{"compound": "tetragonal copper(II) chromite", "space_group": "I4₁/amd", "method": "r2SCANh", "r²SCANh bandgap Eg [eV]": 1.31}
{"compound": "orthorhombic barium palladium sulfide BaPdS₂", "space_group": "Cmcm", "method": "HSE06", "net spin moment [μ_B/atom]": 0.00}
{"compound": "orthorhombic calcium yttrium beryllium oxide CaY₂BeO₅", "space_group": "Pna2₁", "method": "r2SCAN", "elastic shear modulus [GPa]": 88, "Young's modulus of elasticity [GPa]": 223}
{"compound": "TlSbTe2", "space_group": "R-3m", "method": "r2SCAN", "net spin moment [μ_B/atom]": 0.00}
{"compound": "orthorhombic titanium iridium germanide TiIrGe", "space_group": "Ima2", "method": "r2SCAN", "remark": "the magnetic order is undecided", "net spin moment [μ_B/atom]": 0.17}
{"compound": "ZrTeSe", "space_group": "P3m1", "method": "r2SCAN+rVV10", "ρ [g/cm^3]": 5.81, "ΔE vs. competing phases [meV atom⁻¹]": 3, "cohesive energy per atom [eV per atom]": 5.04}
{"compound": "monoclinic As₂TeS₂", "space_group": "C2/m", "method": "r2SCAN+rVV10", "calculated band-gap energy [eV]": 1.07}
{"compound": "triclinic SeS₇", "space_group": "P1", "method": "HSE06", "calculated direct band gap [eV]": 2.72}
{"compound": "hexagonal intermetallic Zr₂Fe₃Al", "space_group": "P6₃/mmc", "method": "r2SCAN", "energy of the FM state above the lowest magnetic order (collinear or noncollinear) [meV per magnetic atom]": 15}
{"compound": "(111) half-Heusler ScPtSb surface", "method": "r2SCAN", "remark": "may be polar", "surface energy γ [J m⁻²]": 1.54}
{"compound": "BaCo2Ge2", "space_group": "I4/mmm", "method": "r2SCAN", "E_f [eV per atom]": -0.33}
{"compound": "trigonal strontium niobium oxide Sr₅Nb₄O₁₅", "space_group": "P-3c1", "method": "r2SCAN", "E_f [eV per atom]": -3.21}
{"compound": "rhombohedral rubidium barium iodide RbBaI₃", "space_group": "R-3", "method": "r2SCAN", "ρ [g/cm^3]": 3.57, "ΔE vs. competing phases [meV atom⁻¹]": 43, "cohesive energy per atom [eV per atom]": 3.23}
{"compound": "orthorhombic yttrium rhodium germanide Y₃RhGe₂", "space_group": "Pnma", "method": "r2SCAN", "remark": "the magnetic order is undecided", "maximum on-site magnetic moment [μ_B]": 0.05, "Js [T]": 0.03, "modulus of the electron spin polarization P(EF) [%]": 47}
{"compound": "(331) cubic intermetallic ReCo₂ surface", "space_group": "Fd-3m", "method": "r2SCAN", "workfunction [eV]": 4.47}
{"compound": "(10-11) hexagonal yttrium palladium boride YPd₂B surface", "space_group": "P6₂22", "method": "r2SCAN", "surface energy γ [J m⁻²]": 1.74}
{"compound": "CsRu2As2", "space_group": "I4/mmm", "method": "r2SCAN", "E_f [eV per atom]": -0.50}
{"compound": "thiospinel magnesium thiochromite", "method": "HSE06 fit to orders, Monte Carlo", "Curie temperature TC from exchange parameters fitted to HSE06 energies of magnetic configurations [K]": 105}
{"compound": "rhombohedral Na₈As₂Te", "space_group": "R-3m", "method": "r2SCAN", "mean atomic volume [A^3/atom]": 26.7}
{"compound": "(111) monoclinic indium titanium oxide In₂Ti₂O₇ surface", "space_group": "C2/m", "method": "r2SCAN", "ionisation energy [eV]": 7.09}
{"compound": "orthorhombic perovskite ferrous titanate", "method": "r2SCAN+U", "elastic shear modulus [GPa]": 96, "Young's modulus of elasticity [GPa]": 252}
{"compound": "orthorhombic intermetallic MnCoAl₅", "space_group": "Cmcm", "system": "double counting: fixed, bands: pbesol, kelvin: 600", "method": "PBEsol+DMFT at 600 K with a fixed double counting, paramagnetic", "paramagnetic DMFT band gap [eV]": 0.0, "correlation-induced mass enhancement calculated with DMFT": 1.97, "DMFT electronic specific heat coefficient per formula unit [mJ/(mol K²)]": 12.7, "largest screened local moment along one axis from paramagnetic DMFT [μ_B]": 1.19, "maximum DMFT instantaneous local moment √⟨m_z²⟩ [μ_B]": 2.25}
{"compound": "(021) monoclinic Ag₂TeS₃ surface", "space_group": "Cc", "method": "r2SCAN", "surface energy γ [J m⁻²]": 0.24}
{"compound": "HgBiAs", "space_group": "C2/m", "method": "r2SCAN+rVV10", "net spin moment [μ_B/atom]": 0.00}
{"compound": "orthorhombic manganese cobalt boride MnCoB₃", "space_group": "Cmcm", "method": "r2SCAN", "elastic shear modulus [GPa]": 165, "Young's modulus of elasticity [GPa]": 404}
{"compound": "rhombohedral ZnInAsTe", "space_group": "R3m", "method": "r2SCAN+rVV10", "net spin moment [μ_B/atom]": 0.00}
{"compound": "orthorhombic intermetallic LaNi₂Al₃", "space_group": "Cmcm", "method": "r2SCAN+DMFT at 600 K with a fixed double counting, paramagnetic", "paramagnetic DMFT band gap [eV]": 0.0, "correlation-induced mass enhancement calculated with DMFT": 1.10, "DMFT electronic specific heat coefficient per formula unit [mJ/(mol K²)]": 7.2, "maximum DMFT instantaneous local moment √⟨m_z²⟩ [μ_B]": 0.94, "largest screened local moment along one axis from paramagnetic DMFT [μ_B]": 0.03}
{"compound": "beta-potassium bismuth disulfide", "method": "the RPA on a second structure type (on r2SCAN's orbitals)", "relative energy ΔE of the chalcopyrite structure (RPA) [meV atom⁻¹]": 243, "magnitude of the RPA energy difference from the chalcopyrite phase [meV atom⁻¹]": 243}
{"compound": "β-NaFeO2-type lithium gallium sulfide", "method": "r2SCAN", "ρ [g/cm^3]": 2.91, "ΔE vs. competing phases [meV atom⁻¹]": -103, "cohesive energy per atom [eV per atom]": 3.77, "expt.": "density 2.94 g/cm³ (calculated X-ray density)"}
{"compound": "rhombohedral manganese iridium gallium germanide Mn₂Ir₄GaGe", "space_group": "R-3m", "method": "r2SCAN", "E_f [eV per atom]": -0.43}
{"compound": "paracostibite (cobalt sulfoantimonide)", "method": "r2SCAN with spin-orbit coupling", "E_inv (r2SCAN, negative for inverted bands) [eV]": 0.92}
{"compound": "monoclinic ZrSe₂S", "space_group": "P2₁/m", "method": "r2SCAN+rVV10", "elastic shear modulus [GPa]": 23, "Young's modulus of elasticity [GPa]": 59}